Simulation summary

## Ga2InAsNSb (space group P1, no. 1)
HSE06 results
calculated band gap: 0.00 eV

## Ba2CaTe3 (space group P-3m1)
PBEsol results
lowest ω_opt(Γ) (< 0 if imaginary): 57.23 1/cm
ε∞ (isotropic average): 6.637
n∞ (orientational average): 2.576

## Ni2Se (space group Cmcm, no. 63)
optB86b-vdW results
calculated band gap: 0.00 eV

## Ni2As (space group Fm-3m)
HSE12 results
calculated band gap: 0.00 eV

## LaBiAl2O6 (space group R3)
r2SCAN+D4 results
remark: without LO-TO splitting
highest Γ-point phonon frequency: 760 1/cm

## InBSb2 (space group P-4m2, no. 115), uniaxially strained by +2% along [100], zero transverse strain
r2SCAN+D4 results
N(E) within ~0.2 eV of EF: 0.085 states/eV per atom
elastic strain energy: 3.377 meV/atom
axial stress under uniaxial loading (tensile positive): 2.019 GPa

## ordered Ti0.4Zr0.6S0.8Se1.2 (space group P3m1, no. 156)
HSE06 results
remark: doubtful
calculated band gap: 0.31 eV

## ZnRbCsS (space group F-43m, no. 216)
WC results
mean atomic volume: 30.7 Å3/atom

## C2H3AgClN (space group P21/m, no. 11), external pressure of 1.5 GPa
r2SCAN+D3(BJ) results
lattice parameter along the a axis: 3.661 angstrom
b-axis lattice constant: 5.959 angstrom
lattice constant c: 8.989 angstrom
ρ: 3.146 g cm⁻³
mean nearest-neighbor separation: 1.384 angstrom
minimum first-shell distance around Cl: 2.379 angstrom

## VNb3C2Si2 (space group Pm, no. 6)
SevenNet-l3i5 (machine-learned potential) results
formation energy: -0.55 eV per atom

## ordered Ba0.5Sr0.5CaOTe (space group P3m1, no. 156), (0001)-plane biaxial strain: +3.6%, cell clamped out of plane
HSE06 results
calculated smallest valence-to-conduction band gap at the same k-point: 2.858 eV

## Hf2Sc2O7 (space group C2/m, no. 12)
PBEsol results
lowest ω_opt(Γ) (< 0 if imaginary): 33.63 1/cm
ε∞ (isotropic average): 4.042
n∞ (orientational average): 2.010